DFT results

- second transition state in the aqueous cleavage of the Si-C bond of Si(OSiH3)3-CH3 (a cluster model of a low-k organosilicate) by HF with H3O⁺, 3 further explicit waters, etchant at 1 mol/L, its parts already together, associative path; at this point: Si-C breaks and H transfer: ωB97M-V/SMD//B3LYP-D4 Wiberg bond order between the central Si and the leaving C 0.47, partial charge on the central Si from IAO population analysis 1.86 e, partial charge on the leaving carbon from intrinsic atomic orbital analysis -0.88 e